Q: What does BEEF-vdW give for half-Heusler PrNiBi (compare: mixture)?
A: The energy of formation ΔE_f at the BEEF-vdW level is -0.621 eV/atom, the σ(ΔE_f) over the BEEF-vdW ensemble is 0.133 eV/atom, the spread in the energy relative to the mixture of competing phases is 62 meV atom⁻¹ and the fraction of the ensemble in which it is lower in energy than the mixture of competing phases is 55 %.

Q: What does BEEF-vdW give for SmMgSi in #139 (compare: mixture)?
A: The energy of formation ΔE_f at the BEEF-vdW level is -0.532 eV/atom, the σ(ΔE_f) over the BEEF-vdW ensemble is 0.089 eV/atom, the spread in the energy relative to the mixture of competing phases is 29 meV atom⁻¹ and the fraction of the ensemble in which it is lower in energy than the mixture of competing phases is 11 %.